Compound	Space group	Case	expt.	Functional	Remark	Surface energy per unit area [J/m²]
ZnAl	R-3m	(11-20) surface, 4.3 Å thick	-	PBE+D3	doubtful: it includes the strain energy of another functional's geometry	1.23
NiAu	P4/mmm	(110) surface, 6.3 Å thick	-	DFT-PBE	-	1.32
cubic K3Sb	-	(110) surface, 8.9 Å thick	-	DFT-PBE	doubtful: it includes the strain energy of another functional's geometry	0.27
B2 PdCu	-	(110) surface, 18.8 Å thick	-	DFT-PBEsol	-	1.75
PbCdTe2	R-3m	(11-20) surface, 9.0 Å film	-	PET-OMat-S (machine-learned potential)	-	0.11
orthorhombic NiGe	Pnma	(001) surface, 5.7 Å film	-	DFT-PBEsol	-	1.60
GaBN2	P3m1	(11-20) surface, 4.3 Å thick	-	DFT (r2SCAN)	-	1.15
Ni	Fm-3m	(111) surface, 10.0 Å thick	Ni (Fm-3m): mean surface energy 1.73 J/m²	DFT-PBEsol	-	2.29
LiGaS2	P-3m1	(10-10) surface, 18.3 Å film	-	PET-OMAD-S (machine-learned potential)	-	0.45
In2Ga3As5	R3m	(11-20) surface, 6.2 Å film	-	DFT-PBE	doubtful: it includes the strain energy of another functional's geometry	0.49
MoPt2-type VPt2	-	(001) surface, 4.2 Å thick	-	PET-OMAD-S (machine-learned potential)	-	2.52
Sc2Se2Te	I-4m2	(100) surface, 4.1 Å thick	-	DFT-PBE	doubtful: it includes the strain energy of another functional's geometry	0.33
hcp Au	-	(0001) surface, 4.8 Å thick	Au (Fm-3m): mean surface energy 1.41 J/m² (at melting point, in vacuum, zero creep)	EAM (force field)	-	1.19
Pb3Se2Te	Immm	(001) surface, 13.2 Å thick	-	DFT (LDA)	doubtful: it includes the strain energy of another functional's geometry	0.46
Hf2N2S	P6_3/mmc	(11-20) surface, 3.6 Å thick	-	PET-OMAD-S (machine-learned potential)	-	1.54
rock-salt HfN	-	(110) surface, 4.8 Å thick	-	DFT-PBEsol	-	3.13
CsMn2P2	I4/mmm	(101) surface, 7.4 Å thick	-	DFT (LDA)	doubtful: it includes the strain energy of another functional's geometry	1.01
ordered PbS0.5Se0.5	P4mm	(110) surface, 15.3 Å thick	-	DFT-PBE	-	0.19
ordered Ta0.5Nb0.5N	Imm2	(100) surface, 4.4 Å thick	-	DFT-PBE	-	2.99
zinc-blende GaSb	-	(110) surface, 4.3 Å thick	-	PET-OMat-S (machine-learned potential)	-	0.38
hcp Fe	P6_3/mmc	(10-10) surface, 12.8 Å thick	Fe (phase not stated): mean surface energy 1.95 J/m² (crystal-vapor)	EAM (force field)	-	1.53
GeSiCSn	P3m1	(11-20) surface, 3.7 Å film	-	rev-vdW-DF2	doubtful: it includes the strain energy of another functional's geometry	0.85
anti-NiAs-type NbN	-	(10-10) surface, 7.7 Å thick	-	DFT (r2SCAN)	-	2.40
CrMnAlSb	P2_1	(001) surface, 5.0 Å thick	-	optB88-vdW	doubtful: it includes the strain energy of another functional's geometry	0.95